Formula; Symmetry; Method; Result
Au2CdGeSe2Te2; Fmm2; PBEsol; density of states N(E) averaged over approximately E_F ± 0.2 eV 0.147 states/eV per atom
Ru3Mo2; I4/mmm, no. 139; MACE-MPA-0 (machine-learned potential); softest optical mode frequency at q = 0 (negative if unstable) -55.71 cm^-1